Calculated properties

At the r²SCAN+rVV10 level, RbBeScTe3 in #63 shows an electron occupation of the 5p subshell per tellurium atom of 4.6 and an occupied Te 5p band center relative to the valence band maximum of -2.36 eV.
At the r2SCAN meta-GGA level, LaTa2Ir2 in #139 shows an electron occupation of the 5d subshell per lanthanum atom of 2.2, a centroid of the occupied La 5d PDOS (E_F = 0) of -2.41 eV, an electron occupation of the 4f subshell per lanthanum atom of 0.2, a centroid of the occupied La 4f PDOS (E_F = 0) of -2.03 eV, an electron occupation of the 5d subshell per tantalum atom of 3.9 and a centroid of the occupied Ta 5d PDOS (E_F = 0) of -3.01 eV.
According to r²SCAN+U, CeAmZr2O7 in #74 has an electron occupation of the 5d subshell per cerium atom of 1.1, an occupied Ce 5d band center relative to the valence band maximum of -5.03 eV, an electron occupation of the 4f subshell per cerium atom of 1.2, an occupied Ce 4f band center relative to the valence band maximum of -0.48 eV, an electron occupation of the 6d subshell per americium atom of 1.1 and an occupied Am 6d band center relative to the valence band maximum of -5.07 eV.
At the r²SCAN+U+rVV10 level, CsMnICl6 in #5 shows an electron occupation of the 3p subshell per chlorine atom of 5.5 and an occupied Cl 3p band center relative to the valence band maximum of -1.82 eV.
At the r²SCAN+U+rVV10 level, MnSiF6·6H2O in #147 shows an electron occupation of the 3d subshell per manganese atom of 5.2, an occupied Mn 3d band center relative to the valence band maximum of -1.68 eV, an electron occupation of the 1s subshell per hydrogen atom of 0.3, an occupied H 1s band center relative to the valence band maximum of -8.27 eV, an electron occupation of the 3p subshell per silicon atom of 0.6 and an occupied Si 3p band center relative to the valence band maximum of -7.29 eV.
At the r2SCAN meta-GGA level, Fe4Ni3Pt4 in #71 shows an electron occupation of the 3d subshell per iron atom of 6.5, a centroid of the occupied Fe 3d PDOS (E_F = 0) of -3.35 eV, an electron occupation of the 3d subshell per nickel atom of 8.8, a centroid of the occupied Ni 3d PDOS (E_F = 0) of -1.99 eV, an electron occupation of the 5d subshell per platinum atom of 9.0 and a centroid of the occupied Pt 5d PDOS (E_F = 0) of -3.88 eV.
At the r2SCAN meta-GGA level, Mo2RhPt5 in #38 shows an electron occupation of the 4d subshell per molybdenum atom of 5.1, a centroid of the occupied Mo 4d PDOS (E_F = 0) of -3.42 eV, an electron occupation of the 4d subshell per rhodium atom of 8.2, a centroid of the occupied Rh 4d PDOS (E_F = 0) of -2.91 eV, an electron occupation of the 5d subshell per platinum atom of 8.9 and a centroid of the occupied Pt 5d PDOS (E_F = 0) of -4.07 eV.
According to r²SCAN+rVV10, Hg(AsF6)F in P21/c has an electron occupation of the 2p subshell per fluorine atom of 5.6 and an occupied F 2p band center relative to the valence band maximum of -2.46 eV.
According to r2SCAN meta-GGA, AgRuO3 in Pmmm has an electron occupation of the 4d subshell per silver atom of 9.7, a centroid of the occupied Ag 4d PDOS (E_F = 0) of -3.33 eV, an electron occupation of the 4d subshell per ruthenium atom of 5.8, a centroid of the occupied Ru 4d PDOS (E_F = 0) of -4.01 eV, an electron occupation of the 2p subshell per oxygen atom of 4.8 and a centroid of the occupied O 2p PDOS (E_F = 0) of -4.50 eV.
According to r2SCAN meta-GGA, Ni6AlAs in #123 has an electron occupation of the 3d subshell per nickel atom of 8.9, a centroid of the occupied Ni 3d PDOS (E_F = 0) of -2.03 eV, an electron occupation of the 3p subshell per aluminum atom of 2.4, a centroid of the occupied Al 3p PDOS (E_F = 0) of -4.39 eV, an electron occupation of the 4s subshell per arsenic atom of 1.7 and a centroid of the occupied As 4s PDOS (E_F = 0) of -12.61 eV.
At the r2SCAN meta-GGA level, CuHg2InS4 in Pmn21 shows an electron occupation of the 5p subshell per indium atom of 1.5, an electron occupation of the 3p subshell per sulfur atom of 4.9 and a centroid of the occupied S 3p PDOS (E_F = 0) of -3.51 eV.
At the r2SCAN meta-GGA level, YFe2Si2B in #123 shows an electron occupation of the 4d subshell per yttrium atom of 2.3, a centroid of the occupied Y 4d PDOS (E_F = 0) of -3.38 eV, an electron occupation of the 3d subshell per iron atom of 6.9, a centroid of the occupied Fe 3d PDOS (E_F = 0) of -2.82 eV, an electron occupation of the 3p subshell per silicon atom of 2.9 and a centroid of the occupied Si 3p PDOS (E_F = 0) of -4.08 eV.
According to r²SCAN+rVV10, bromide of Millon's base (Hg2NBr) has an electron occupation of the 5d subshell per mercury atom of 9.8, an occupied Hg 5d band center relative to the valence band maximum of -6.09 eV, an electron occupation of the 2p subshell per nitrogen atom of 4.5, an occupied N 2p band center relative to the valence band maximum of -3.87 eV, an electron occupation of the 4p subshell per bromine atom of 5.8 and an occupied Br 4p band center relative to the valence band maximum of -0.93 eV.
At the r2SCAN meta-GGA level, Fe5Pt in #123 shows an electron occupation of the 3d subshell per iron atom of 6.7, a centroid of the occupied Fe 3d PDOS (E_F = 0) of -2.77 eV, an electron occupation of the 5d subshell per platinum atom of 9.0 and a centroid of the occupied Pt 5d PDOS (E_F = 0) of -4.34 eV.
At the r2SCAN meta-GGA level, Ra2InNbO6 in #225 shows an electron occupation of the 5s subshell per indium atom of 0.6, an occupied In 5s band center relative to the valence band maximum of -5.15 eV, an electron occupation of the 5p subshell per indium atom of 0.8, an occupied In 5p band center relative to the valence band maximum of -3.37 eV, an electron occupation of the 4d subshell per niobium atom of 2.6 and an occupied Nb 4d band center relative to the valence band maximum of -3.04 eV.
According to r2SCAN meta-GGA, MoRu4Al3 in #123 has an electron occupation of the 4d subshell per molybdenum atom of 4.9, a centroid of the occupied Mo 4d PDOS (E_F = 0) of -3.67 eV, an electron occupation of the 4d subshell per ruthenium atom of 7.5, a centroid of the occupied Ru 4d PDOS (E_F = 0) of -2.52 eV, an electron occupation of the 3p subshell per aluminum atom of 2.0 and a centroid of the occupied Al 3p PDOS (E_F = 0) of -3.75 eV.
According to r2SCAN meta-GGA, Zr2TiAu in #131 has an electron occupation of the 4d subshell per zirconium atom of 3.2, a centroid of the occupied Zr 4d PDOS (E_F = 0) of -1.49 eV, an electron occupation of the 3d subshell per titanium atom of 2.8, a centroid of the occupied Ti 3d PDOS (E_F = 0) of -1.06 eV, an electron occupation of the 5d subshell per gold atom of 9.4 and a centroid of the occupied Au 5d PDOS (E_F = 0) of -5.21 eV.
At the r²SCAN+rVV10 level, LuMnInSe3 in Cmcm shows an electron occupation of the 5d subshell per lutetium atom of 2.0, an electron occupation of the 4f subshell per lutetium atom of 14, an occupied Lu 4f band center relative to the valence band maximum of -4.78 eV, an electron occupation of the 3d subshell per manganese atom of 5.4, an occupied Mn 3d band center relative to the valence band maximum of -3.00 eV and an electron occupation of the 5s subshell per indium atom of 1.9.
According to r2SCAN meta-GGA, Y3Co7Ga2 in #166 has an electron occupation of the 4d subshell per yttrium atom of 2.3, a centroid of the occupied Y 4d PDOS (E_F = 0) of -2.35 eV, an electron occupation of the 3d subshell per cobalt atom of 7.8, a centroid of the occupied Co 3d PDOS (E_F = 0) of -2.24 eV, an electron occupation of the 4s subshell per gallium atom of 1.2 and a centroid of the occupied Ga 4s PDOS (E_F = 0) of -7.09 eV.
At the r2SCAN meta-GGA level, Ba2AgSn3 in #69 shows an electron occupation of the 5p subshell per tin atom of 3.4 and a centroid of the occupied Sn 5p PDOS (E_F = 0) of -2.19 eV.
According to r2SCAN meta-GGA, ZrPd5As in #123 has an electron occupation of the 4d subshell per zirconium atom of 2.7, a centroid of the occupied Zr 4d PDOS (E_F = 0) of -3.60 eV, an electron occupation of the 4d subshell per palladium atom of 9.2, a centroid of the occupied Pd 4d PDOS (E_F = 0) of -3.68 eV, an electron occupation of the 4s subshell per arsenic atom of 1.6 and a centroid of the occupied As 4s PDOS (E_F = 0) of -12.20 eV.
According to r²SCAN+rVV10, La3MnGaSe7 in #173 has an electron occupation of the 5d subshell per lanthanum atom of 1.8, an electron occupation of the 4f subshell per lanthanum atom of 0.2, an occupied La 4f band center relative to the valence band maximum of -1.51 eV, an electron occupation of the 3d subshell per manganese atom of 5.3, an occupied Mn 3d band center relative to the valence band maximum of -2.80 eV and an electron occupation of the 4s subshell per gallium atom of 1.0.
According to r2SCAN meta-GGA, Lu2PoO2 in I4/mmm has an electron occupation of the 5d subshell per lutetium atom of 1.3, an occupied Lu 5d band center relative to the valence band maximum of -4.68 eV, an electron occupation of the 4f subshell per lutetium atom of 14, an occupied Lu 4f band center relative to the valence band maximum of -5.03 eV, an electron occupation of the 6p subshell per polonium atom of 4.6 and an occupied Po 6p band center relative to the valence band maximum of -2.56 eV.
According to r2SCAN meta-GGA, Ba2Mg6PdGa in R-3m has an electron occupation of the 4p subshell per gallium atom of 4.0 and a centroid of the occupied Ga 4p PDOS (E_F = 0) of -1.93 eV.
According to r2SCAN meta-GGA, Tb2Tl in #59 has an electron occupation of the 5d subshell per terbium atom of 2.1, a centroid of the occupied Tb 5d PDOS (E_F = 0) of -1.45 eV, an electron occupation of the 6s subshell per thallium atom of 1.3, a centroid of the occupied Tl 6s PDOS (E_F = 0) of -6.93 eV, an electron occupation of the 6p subshell per thallium atom of 2.5 and a centroid of the occupied Tl 6p PDOS (E_F = 0) of -1.67 eV.
At the r²SCAN+rVV10 level, AuScSnSe3 in #62 shows an electron occupation of the 4p subshell per selenium atom of 4.6 and an occupied Se 4p band center relative to the valence band maximum of -3.28 eV.
According to r²SCAN+rVV10, ferrielectric CuInP2S6 has an electron occupation of the 3d subshell per copper atom of 9.7, an occupied Cu 3d band center relative to the valence band maximum of -1.24 eV, an electron occupation of the 5s subshell per indium atom of 1.0, an occupied In 5s band center relative to the valence band maximum of -6.26 eV, an electron occupation of the 5p subshell per indium atom of 1.6 and an electron occupation of the 3p subshell per phosphorus atom of 2.9.
At the r2SCAN meta-GGA level, Hf2AuZn2 in #127 shows an electron occupation of the 5d subshell per hafnium atom of 3.4, a centroid of the occupied Hf 5d PDOS (E_F = 0) of -1.96 eV, an electron occupation of the 5d subshell per gold atom of 9.6, a centroid of the occupied Au 5d PDOS (E_F = 0) of -5.05 eV, an electron occupation of the 3d subshell per zinc atom of 9.9 and a centroid of the occupied Zn 3d PDOS (E_F = 0) of -7.47 eV.
According to r2SCAN meta-GGA, Ba3Ce2UN6 in #12 has an electron occupation of the 5p subshell per barium atom of 5.9, a centroid of the occupied Ba 5p PDOS (E_F = 0) of -13.68 eV, an electron occupation of the 5d subshell per cerium atom of 1.7, a centroid of the occupied Ce 5d PDOS (E_F = 0) of -2.86 eV, an electron occupation of the 4f subshell per cerium atom of 0.9 and a centroid of the occupied Ce 4f PDOS (E_F = 0) of -1.79 eV.
At the r2SCAN meta-GGA level, ZnSnGe2O6 in #15 shows an electron occupation of the 4s subshell per germanium atom of 0.5, an occupied Ge 4s band center relative to the valence band maximum of -8.95 eV, an electron occupation of the 4p subshell per germanium atom of 1.0, an occupied Ge 4p band center relative to the valence band maximum of -5.55 eV, an electron occupation of the 2p subshell per oxygen atom of 5.1 and an occupied O 2p band center relative to the valence band maximum of -3.89 eV.
According to r²SCAN+rVV10, AuSb2Te in #166 has an electron occupation of the 5s subshell per tellurium atom of 1.9, a centroid of the occupied Te 5s PDOS (E_F = 0) of -11.55 eV, an electron occupation of the 5p subshell per tellurium atom of 4.1 and a centroid of the occupied Te 5p PDOS (E_F = 0) of -3.23 eV.
According to r²SCAN+rVV10, C3H10BF4N in #11 has an electron occupation of the 2p subshell per carbon atom of 3.2, an occupied C 2p band center relative to the valence band maximum of -2.24 eV, an electron occupation of the 1s subshell per hydrogen atom of 0.7, an occupied H 1s band center relative to the valence band maximum of -3.72 eV, an electron occupation of the 2p subshell per boron atom of 0.8 and an occupied B 2p band center relative to the valence band maximum of -4.00 eV.